First-principles data

When a missing Cu atom (v$_{Cu}$) in monoclinic Cu$_{2}$CdSnSe$_{2}$S$_{2}$ [C2] is calculated with r2SCAN with HSE06 band edges, the (0/−) charge transition level above the VBM is 0.04 eV and the (0/−) charge transition level below the CBM is 0.81 eV.